First-principles data

With RPBE//r2SCAN+rVV10, we obtain for the etch step (*O)2SiF2 + HF(g) → (*O)SiF3 + *OH (HF breaking the Si-O back bond, with a neighbouring group of the surface as the proton's relay; once the site has reacted with 1 HF) on α-cristobalite SiO2(101) with 4.9 NH2 per nm² (1.63 nm² supercell) (remark: r2SCAN+rVV10 missed its lab check on barriers; the surface is metastable, as it has a lower form) an activation energy from the adsorbed state of 0.93 eV, an E(TS) − E(separated reactants) of 0.54 eV and a reverse barrier of 0.81 eV.